Simulation summary

r²SCAN+rVV10 run on Hg13Te2 [P-3m1] finished: formation enthalpy = 0.02 eV per atom
HSEsol run on SnCs3Te3 [C2/c] finished: formation enthalpy = -0.99 eV per atom